First-principles data

Compound	System	Method	Remark	Result
H2S/hydroxylated m-HfO2(001), bridging OH density 7.6 nm⁻²	adsorbed as the whole molecule, 0.95 per square nanometre	RPBE-D3//r²SCAN+rVV10	not checked against measurements	energy of adsorption, negative when adsorption is favorable -0.50 eV
adsorbed HCl on hydroxylated anatase-TiO2(001), 4.7 terminal OH/nm²	adsorbed as the whole molecule, 0.78 per square nanometre	RPA+rSE@PBEsol//r²SCAN+rVV10	not checked against measurements; the real surface's reconstruction is left out	energy of adsorption, negative when adsorption is favorable -0.41 eV
AsH3 on clean monoclinic ZrO2(-111)	adsorbed as the whole molecule, 0.75 per square nanometre	HSE06-D3//r²SCAN+rVV10	not checked against measurements	energy of adsorption, negative when adsorption is favorable -0.73 eV
MeNH2 adsorbed on Si(100)-(2×1), with one OH and one H on each dimer, and every OH on the same side of the row	adsorbed as the whole molecule, 0.85 per square nanometre	HSE06-D3//r²SCAN+rVV10	not checked against measurements	energy of adsorption, negative when adsorption is favorable -0.80 eV
CO on alpha-cristobalite SiO2(101) bearing 4.9 surface Si-CH3 groups per nm²	adsorbed as the whole molecule, 0.61 per square nanometre	ωB97M-V//r²SCAN+rVV10	not checked against measurements; at best metastable, as a reacted form is lower in r2SCAN+rVV10	energy of adsorption, negative when adsorption is favorable -0.13 eV
atomic Cl adsorbed on Si-terminated NiSi2(111) precovered with 3.3 (EtCp) per nm²	slab area 1.54 × 10⁻¹⁴ cm² per cell	optB88-vdW//rev-vdW-DF2	the same calculation in rev-vdW-DF2 missed its lab check on clean surfaces; the layer rearranges into a lower form than its reference; the search may have missed a lower arrangement of the layer	Ead (negative = bound) -3.23 eV
Ti(CH3CH(CH3)O)4 adsorbed on N/Ti-terminated TiN(100)	-	optB88-vdW//rev-vdW-DF2	the same calculation in rev-vdW-DF2 missed its lab check	Ead (negative = bound) -4.37 eV; formation energy ΔEf with respect to solid titanium and gaseous CH4, H2O and H2 -0.58 eV
CoCp(CO)2 adsorbed on bare Co(0001)	coverage 1.19 per nm², intact	r²SCAN+rVV10	this method missed its lab check	energy of adsorption, negative when adsorption is favorable -2.78 eV
CF2 on clean GaN(10-10)	adsorbed as the whole molecule, 1.01 per square nanometre	HSE06-D3//r²SCAN+rVV10	not checked against measurements; a bond of the surface opens	energy of adsorption, negative when adsorption is favorable -2.64 eV
SiHMe3 adsorbed on Ge(100)-(2×1), with one Cl on each dimer atom	coverage 0.78 per nm², intact	r²SCAN+rVV10	not checked against measurements	energy of adsorption, negative when adsorption is favorable -0.27 eV
HMe-amd adsorbed on Si-terminated MnP-type RhSi(011) (axes b < a < c)	HMe-amd: N,N'-dimethylacetamidine	r²SCAN+rVV10//rev-vdW-DF2	the same calculation in rev-vdW-DF2 missed its lab check	Ead (negative = bound) -2.30 eV; E_f [CH4(g)/NH3(g)/H2(g) reference] 2.85 eV
HCl on β-Si3N4(0001) with 6.0 F and 6.0 NH per nm²	adsorbed as the whole molecule, 0.67 per square nanometre	r²SCAN+rVV10 in VASP	not checked against measurements	energy of adsorption, negative when adsorption is favorable -0.27 eV
pyridine adsorbed on hydroxylated bixbyite Y2O3(111), with 3.1 bridging OH per nm²	coverage 0.52 per nm², intact	HSE06-D3//r²SCAN+rVV10	not checked against measurements	energy of adsorption, negative when adsorption is favorable -1.20 eV
TiF4 adsorbate on dimerized Si0.5Ge0.5(100), 2×1 reconstruction, every dimer atom carrying exactly one H	adsorbed as the whole molecule, 0.82 per square nanometre	rev-vdW-DF2//r²SCAN+rVV10	not checked against measurements; one random arrangement of the alloy	energy of adsorption, negative when adsorption is favorable -0.25 eV
C2H5OH adsorbed on bare Mo(110)	adsorbed as the whole molecule, 0.89 per square nanometre	vdW-DF2	the same calculation in r2SCAN+rVV10 missed its lab check	energy of adsorption, negative when adsorption is favorable -0.67 eV
AlMe3 adsorbed on hydroxylated β-Ga2O3(010), with 5.8 terminal OH and 5.8 bridging OH per nm²	coverage 0.73 per nm², intact	ωB97M-V//r²SCAN+rVV10	not checked against measurements; counts from the monomer, though the vapour can be largely dimers; at best metastable, as a reacted form is lower in r2SCAN+rVV10	energy of adsorption, negative when adsorption is favorable -1.53 eV
SiHCl3 adsorbed on the fluorinated wurtzite ZnO(10-10) surface with a surface F density of 11.9 nm⁻²	adsorbed as the whole molecule, 0.75 per square nanometre	HSE06-D3//r²SCAN+rVV10	not checked against measurements; the surface is metastable, as it has a lower form; at best metastable, as a reacted form is lower in r2SCAN+rVV10	energy of adsorption, negative when adsorption is favorable -0.54 eV
MgCp2 adsorbed on bare bixbyite In2O3(111)	coverage 0.56 per nm², intact	RPBE-D3//r²SCAN+rVV10	not checked against measurements; partly dissociated, with a bond stretched by over 18%	energy of adsorption, negative when adsorption is favorable -1.74 eV
CO on Rh(111) with 9.9 preadsorbed O atoms per nm²	slab area 1.01 × 10⁻¹⁴ cm² per cell	r²SCAN+rVV10//rev-vdW-DF2	the same calculation in rev-vdW-DF2 missed its lab check on clean surfaces; the layer rearranges into a higher form than its reference, and a lower one may exist; the search may have missed a lower arrangement of the layer; the slab's lower magnetic state isn't used	Ead (negative = bound) -1.39 eV; change in adsorption energy relative to the clean surface (positive = weaker binding) 0.91 eV
CO2 on am-Al2O3 with a surface OH concentration of 7.2×10¹⁴ cm⁻²	adsorbed as the whole molecule, 0.90 per square nanometre	r²SCAN+rVV10	not checked against measurements; one small patch, and a learned potential made the glass; the surface is metastable, as it has a lower form; at best metastable, as a reacted form is lower in r2SCAN+rVV10	energy of adsorption, negative when adsorption is favorable -0.56 eV
CO on Ru(0001) with 13.8 preadsorbed O atoms per nm²	slab area 1.02 × 10⁻¹⁴ cm² per cell	RPBE//rev-vdW-DF2	the same calculation in rev-vdW-DF2 missed its lab check on clean surfaces	Ead (negative = bound) -0.07 eV; change in adsorption energy relative to the clean surface (positive = weaker binding) 1.58 eV
AlH(CH3)2 adsorbed on Al/Ni-terminated NiAl(110) precovered with 7.5 Cl per nm²	0.94 nm² cell	RPBE//rev-vdW-DF2	the same calculation in rev-vdW-DF2 missed its lab check on clean surfaces; the layer rearranges into a higher form than its reference, and a lower one may exist	Ead (negative = bound) -0.47 eV; change in adsorption energy relative to the clean surface (positive = weaker binding) 0.60 eV
HfCl4 adsorbed on H-terminated 4H-SiC(0001), with one H on each top Si atom	adsorbed as the whole molecule, 1.02 per square nanometre	HSE06-D3//r²SCAN+rVV10	not checked against measurements	energy of adsorption, negative when adsorption is favorable -0.53 eV
CH3CH2CH3 adsorbed on Ru/Si-terminated CsCl-type RuSi(110)	-	RPBE//rev-vdW-DF2	the same calculation in rev-vdW-DF2 missed its lab check	Ead (negative = bound) 0.21 eV; reaction energy of formation from gaseous CH4 and gaseous H2 1.81 eV